We ran r2SCAN+rVV10 on Ba2(C2HO4)2(C2O4)·2H2O (No. 14) and found that its conduction-band effective mass at 8° from [10−1] is 1.7 m_e and its conduction-band effective mass at 16° from [101] is 5.4 m_e.

We ran r²SCAN on Ba2Zn2P2O (No. 12) and found that its electron effective mass along the b axis is 0.16 m_e, its m_e* (12° from [001]) is 0.59 m_e and its m_n* at 12° to the bc-plane normal is 0.89 m_e.

We ran r2SCAN+U on CaCuCo2F8 (No. 65) and found that its a-axis electron effective mass is 11 m_e.

When Ca2MgFe(CO3)4 (No. 2) is calculated with r2SCAN+U, the m_n* at 16° to the bc-plane normal is 3.3 m_e, the conduction-band effective mass at 9° from [1−11] is 6.8 m_e and the conduction-band effective mass at 17° from [011] is 7.9 m_e.